a shorted capacitor of monoclinic (P21/c) Hf0.5Zr0.5O2 (001) between O-ended IrO2(100) electrodes, 8 cation planes thick, ordered alloy, clamped to the polar phase's lattice, twofold axis a along the polar phase's long axis, rutile IrO2 strained to fit the film, abrupt single-domain model by LDA on r2SCAN+rVV10 geometries (remark: not checked against measurements) → magnitude of E⊥ in the film 1.3 MV/cm
HfCp2NCl adsorbed on Hf/N-terminated HfN(100) by rev-vdW-DF2 → nearest-neighbour distance from adsorbate Hf to surface Hf 3.64 Å, d_min(Cl–Hf), adsorbate Cl to surface Hf 2.65 Å, d_min(N–Hf), adsorbate N to surface Hf 1.93 Å, longest intra-adsorbate Hf-C bond length 2.60 Å, longest C-C bond length in the adsorbate 1.43 Å, Hf–Cl bond length in the adsorbate 2.58 Å
monoclinic hafnium oxide, La–N complex (La_{Hf}–N_{O}), charge -1, spin 1/2, on the O site with 4 Hf at a mean 2.20 Å, about C1 symmetry, nucleus: O with 2 Hf at 1.97 to 2.05 Å and 1 La at 2.23 Å, 4.45 Å from the atom with the most spin by HSE06 hybrid DFT (remark: this charge is never the stable one) → Fermi contact hyperfine coupling a_iso of ¹⁷O -8.28 MHz, anisotropic part b of the ¹⁷O hyperfine interaction (A∥ = a_iso + 2b) -2.95 MHz, ¹⁷O quadrupolar coupling constant CQ 1.52 MHz, EFG asymmetry (Vxx − Vyy)/Vzz 0.42, Voronoi atomic spin population ρ 0.017 electrons, s-orbital spin population in the atom's PAW sphere 0.001 electrons
NaCl (sodium chloride) in No. 225, under (001)[110] shear, all other stress components relaxed by RPBE (remark: not checked against measurements) → engineering shear strain γ at the ideal shear strength 28 %
aqueous cleavage of the Si-B bond of SiF3-BH3⁻ (a cluster model of boron-doped silicon) by F⁻, extra explicit waters: 3, etchant: 1 M, mechanism: associative by LC-ωPBE-D3(BJ)/SMD//B3LYP-D4 (remark: this method missed its lab check; the change with temperature is unreliable; continuum solvation is poor at so high a charge) → log10 of the per-bond transition state theory rate in s⁻¹ at 80 °C in 1 M etchant -9.1
Ni2Si in Pnma, Y on Si's site by PBEsol on r2SCAN geometries (remark: not checked against measurements) → Y impurity formation energy, referenced to bulk Y and bulk Si 2.23 eV
Si(110) slab with H atoms on the remaining surface sites, band of the rock of SiH3 bonded to Ge (2 modes per cell) at the reacting site before the step SiH3* → SiH* + H2(g) (at two bonded surface atoms (Ge-SiH3 and Ge-H)), 1.3 nm² per periodic cell by r2SCAN+rVV10 (remark: not checked against measurements) → surface-normal component of the infrared intensity per cell 1.9 km/mol
the first transition state in the aqueous cleavage of the Si-Si bond of Si(OH)F-Si on an edge of a ten-atom cage cut from silicon and capped with H, as on a (100) face (a cluster model of silicon) by HF2⁻ with NH4⁺, 3 further explicit waters, etchant at 1 mol/L, its parts already together, associative path; at this point: Si-F forms and 2 H transfers by ωB97M-V/SMD//B3LYP-D4 → WBI(Si–Si_leaving) 0.91, IAO charge on the central Si atom 1.16 e, IAO-derived partial atomic charge on the Si being displaced -0.01 e, Wiberg bond index of the forming Si–F bond 0.16
dissociation of adsorbed CHCCHC into 2 adsorbed CHC on Ir(100) by rev-vdW-DF2 (remark: not checked against measurements) → ΔE_rxn (species adsorbed separately) -0.23 eV
amorphous In-Ga-Zn oxide (In:Ga:Zn = 5:1:6), In atom (bonded to 5 O; 2.31 Å from the defect) at an O vacancy (charge +2; the missing O was bonded to 1 In and 3 Zn; nearest metals Zn at 2.2 Å, In at 2.3 Å, Zn at 2.3 Å, Zn at 2.9 Å and Zn at 3.7 Å) by HSE06 on r2SCAN geometries (remark: such values missed their lab check, which had only other elements; a learned potential made the glass; includes a lasting rearrangement of the glass) → QCC C_Q for In-115 -421 MHz
AlN(0001) with a 3:4 ratio of adsorbed F to top-layer Al, N atom (bonded to 2 H and C, and to Al of the surface; donating 2 H bonds to F) of intact adsorbed aniline, coverage 1.00 × 10¹⁴ cm⁻² by PBEsol ΔSCF on r2SCAN+rVV10 geometries (remark: its lab check passed, but had no case like this; the slab has an unscreened polarization field; the slab's own field lowers the top's lines by roughly 0.55 eV against the substrate's; a bond of the surface opens) → N 1s binding energy (referenced to the vacuum level of the adsorbate-free surface, calibrated to one measured line) 406.92 eV, N 1s core-level shift with respect to the substrate line 3.45 eV
sinoite (disilicon dinitride oxide), F–P complex (F_{O}–P_{Si}), charge +1, spin 1/2, about C1 symmetry, nucleus: O with 2 Si at 1.61 to 1.63 Å, 4.11 Å from the atom with the most spin by HSE06 hybrid DFT → ¹⁷O A-tensor eigenvalue of smallest magnitude -2.76 MHz, intermediate-magnitude principal value of the ¹⁷O hyperfine tensor -2.83 MHz, largest-magnitude principal value of the ¹⁷O hyperfine tensor -5.90 MHz, core correction A1c to the ¹⁷O Fermi-contact hyperfine coupling 0.72 MHz
Ru(0001), with a quarter layer of O in hcp hollows (2×2), band of the skeletal bend at W bonded to five F and O (mixed with the Ru-F stretch of F bonded to Ru and W; one mode per cell) at the reacting site after the step WF6 → WF5* + F*, 1.0 nm² cell by DFT (PBEsol) (remark: not checked against measurements; the product may have lower forms) → surface-normal component of the infrared intensity per cell 0.0 km/mol
Mn substituting for Si at the (101) twin boundary in C54 TiSi2, 1.24 solute atoms nm⁻², cell setting with a shortest and c longest by DFT (PBEsol) → magnetic moment of the Mn solute 2.59 Bohr magnetons
polar orthorhombic (Pca21) HfO2 with Y on 12.5% of the cation sites and compensating vacancies on 3.12% of the O sites, (001) film at +2% biaxial strain, one quasi-random Hf28Y4O62 cell, uniform polarization reversal with oxygen crossing the cation planes, through Pbcm by r2SCAN+rVV10 (remark: not checked against measurements) → transition-state energy for polarization switching, relative to the initial polar state 187.6 meV per formula unit, energy of the switched state relative to the initial state, with the dopant sites unchanged 22.2 meV per formula unit, Ps = ΔP/2 along the c axis 70.7 μC/cm²
the gas-phase addition WO2Cl2 + HCOOH → WO(HCOO)(OH)Cl2 by transition-state theory with Eckart tunneling on PBE0-D3(BJ)//ωB97X-D3(BJ) (remark: not checked against measurements; part of the path wasn't followed, so the barrier may be higher; overstated, as the saddle lies below the reactants; may be far slower at low pressure) → decadic logarithm of the reaction rate constant in cm³ per molecule per second at 100 °C in the high-pressure limit -11.2, decadic logarithm of the reaction rate constant in cm³ per molecule per second at 200 °C in the high-pressure limit -12.1, decadic logarithm of the reaction rate constant in cm³ per molecule per second at 300 °C in the high-pressure limit -12.6, decadic logarithm of the reaction rate constant in cm³ per molecule per second at 400 °C in the high-pressure limit -13.0
amorphous In-Zn oxide (In:Zn = 1:5), O atom (bonded to 4 Zn; 3.14 Å from the defect) at interstitial H (charge +1; as a hydroxyl; nearest metals Zn at 2.3 Å, Zn at 2.4 Å, Zn at 2.6 Å, Zn at 2.7 Å and Zn at 2.8 Å) by r2SCAN meta-GGA (remark: such values missed their lab check; a learned potential made the glass; includes a lasting rearrangement of the glass) → NQCC C_Q for ¹⁷O -3.33 MHz, electric-field-gradient (EFG) asymmetry η 0.78
(benzene)(1,3-cyclohexadiene)ruthenium adsorbed on W(110), with half a layer of O in threefold hollows (2×1), molecularly adsorbed at 0.88 per nm² by r2SCAN+rVV10 (remark: not checked against measurements; partly dissociated, with a bond stretched by over 18%; at best metastable, as a reacted form is lower in r2SCAN+rVV10) → adsorbate binding energy Eb (more negative = stronger binding) -0.98 eV
hydroxylated (0001) slab of hexagonal La2O3 (OH coverage: 10.0 nm⁻²), adsorbed product of the step O-H* + O-AlMe(OiPr)* → (O)2Al(OiPr)* + CH4 (earlier: AlMe2(OiPr) monomer binds at O-H and loses Me as CH4), coverage 0.83 × 10¹⁴ cm⁻² by r2SCAN on r2SCAN+rVV10 geometries (remark: one of several forms of this termination; the surface is metastable, as it has a lower form; the product may have lower forms) → adsorption-induced vacuum level shift ΔE_vac (relative to the surface without adsorbate) 0.17 eV
(010) YF3, ligand transfer F* + AlCl(CH3)2 → Cl* + AlF(CH3)2, which hands Cl to a top Y atom (originally bonded to 8 F), 1.66 nm² slab cell by transition-state theory on RPBE//r2SCAN+rVV10 (remark: r2SCAN+rVV10 missed its lab check on barriers; a higher saddle may lie on the way; a lower path may exist) → lg(k/s⁻¹) at 150 °C, reactant already adsorbed 6.8, lg(k/s⁻¹) at 250 °C, reactant already adsorbed 7.9, lg(k/s⁻¹) at 350 °C, reactant already adsorbed 8.7
low-density SiO2 glass, reaction Si-O + HCl → Si-Cl + H-O of one molecule with one Si-O bond, representative scissile bond of 1.62 Å, attacked Si center 4-fold coordinated by O, departing O 2-fold by Si with a bond angle of 129° by r2SCAN+rVV10 (remark: not checked against measurements; the glass is a bond-switching model) → encounter complex energy relative to the infinitely separated molecule and glass -0.29 eV
PH3 adsorbed on the Al/Ru-terminated RuAl(110) surface by detailed balance with unit sticking on r2SCAN+rVV10//rev-vdW-DF2 (remark: the same calculation in rev-vdW-DF2 missed its lab check on binding energies; some starts fell apart, so it may be short-lived; the slab's lower magnetic state isn't used) → log10 of the rate constant for desorption in s⁻¹ at 200 °C -3.9, log10 of the rate constant for desorption in s⁻¹ at 300 °C -0.6, log10 of the rate constant for desorption in s⁻¹ at 400 °C 1.7
clean TiN(100) surface after uptake of 5.6 I atoms/nm², reaction HI(g) → I(surface) + 1/2 H2(g), 0.71 nm² slab cell by RPBE//r2SCAN+rVV10 (remark: not checked against measurements) → ΔEr averaged over coverage from 0 to this value -1.04 eV
CdSe (cadmium selenide) in No. 216, (111) face, 21.2 Å thick slab, stepped cut, 8.67 × 8.67 Å surface cell, γ = 60°, Se atom 1.04 Å below the topmost atom on one of the two faces by r2SCAN meta-GGA (remark: may depend on the slab's thickness) → Bader charge -0.83 e, minimum Se-Cd distance 2.616 Å
Ga-Zn-O in the amorphous phase (Ga:Zn at. ratio 5:1), O atom (bonded to 2 Ga and 1 Zn; to 2 Ga and 2 Zn without the defect; 2.84 Å from the defect) at an O vacancy (charge +2; the missing O was bonded to 3 Ga; nearest metals Ga at 2.0 Å, Ga at 2.1 Å, Ga at 2.7 Å, Ga at 2.7 Å and Zn at 3.2 Å) by HSE06 on r2SCAN geometries (remark: such values missed their lab check; a learned potential made the glass) → NQCC C_Q for ¹⁷O -5.17 MHz
H:Si0.5Ge0.5(100)-2×1 (two H per dimer, one on each atom), reaction Si-H* + ZrCp(NMe2)3 → Si-Zr(C5H5)(NMe2)2* + HNMe2 (ligand exchange on a hydrogen-ended surface), in-plane supercell area 1.22 nm² by transition-state theory on ωB97M-V//r2SCAN+rVV10 (remark: not checked against measurements; a lower path may exist; one random arrangement of the alloy) → common logarithm of the rate constant in s⁻¹ for the adsorbed reactant to cross the barrier at 100 °C 2.8, common logarithm of the rate constant in s⁻¹ for the adsorbed reactant to cross the barrier at 200 °C 4.8, common logarithm of the rate constant in s⁻¹ for the adsorbed reactant to cross the barrier at 300 °C 6.2, common logarithm of the rate constant in s⁻¹ for the adsorbed reactant to cross the barrier at 400 °C 7.1
H interstitial close to the Ge(001)/SiO2 interface, depth of 0.4 Å in amorphous SiO2 from interface 2, 1 O neighbor(s) in charge state +1, 1 O neighbor(s) in charge state -1 by HSE06 hybrid DFT (remark: one site in one model; one charge is only metastable; the H stays a proton, with its electrons on the stack's own atoms; this method missed its lab check; includes rebonding) → mass-weighted atomic displacement on charge capture or emission, ΔQ (+1/0) 7.5 amu^½ Å
Ti in place of an interfacial Ni atom in the NiAl(110)/Ru(0001) coincidence cell, A = 0.93 nm² per solute, coincidence lattice of 8:15 surface meshes, azimuthal rotation 30°, Ru strained by -0.2% and -2.2% by r2SCAN meta-GGA (remark: this method missed its lab check; an idealized interface, with no sites tried inside the Ru; the conductor would break within itself first) → Rice-Wang change in work of separation per solute atom, solute on the Ru fracture surface (negative if embrittling) 0.43 eV, change in ideal work of separation per area, solute remaining on the Ru surface 0.07 J m-2
tetragonal P4mm PbZr0.5Ti0.5O3(001) ferroelectric capacitor with Pd(001) electrodes under short-circuit boundary conditions, 16 cation planes thick, ending in (Zr,Ti)O2 below and PbO above, ordered alloy, fcc Pd strained to fit the film, single domain, at the top electrode by r2SCAN+rVV10 (remark: this method missed its lab check; sensitive to the k-mesh; sensitive to spin; an interface reacted; includes any change in the interface's bonding) → Φn(P away from electrode) − Φn(P toward electrode) -0.29 eV, λ_eff -0.016 Å
W on Hf's site near the interface of monoclinic HfO2(001) on amorphous SiO2, 1.1 Å into the monoclinic HfO2 from interface 2, at a site bonded to 7 O, Fermi level at the VBM of monoclinic HfO2, against bcc W and hcp Hf by r2SCAN meta-GGA (remark: one site in one model; not checked against measurements) → formation energy, charge state +2 0.83 eV, formation energy, charge state +1 3.31 eV, formation energy, charge state 0 6.39 eV, formation energy, charge state -1 10.80 eV
rhombohedral barium titanate in No. 160, Ir-on-Ba substitution (Ir_{Ba}) by HSE06 hybrid DFT → shortest Ir–O bond length, q = +5 1.66 Å, Ir dopant offset from the lattice site at q = +5 1.00 Å, shortest Ir–O bond length, q = +4 1.71 Å, Ir dopant offset from the lattice site at q = +4 0.96 Å, shortest Ir–O bond length, q = +3 1.92 Å, Ir dopant offset from the lattice site at q = +3 1.14 Å
Zr-substituted anatase TiO2 (I41/amd) ([Zr] = 9.1×10²⁰ cm⁻³, 3.12% of Ti sites), periodic dopants in charge state q = 0, undoped lattice parameters from r2SCAN, w/o SOC by r2SCAN meta-GGA (remark: not checked against measurements) → electron–dopant scattering potential (rms matrix element × cell volume) for states 0.66 Å⁻¹ apart and 0.12 eV from the band edge 37 eV Å³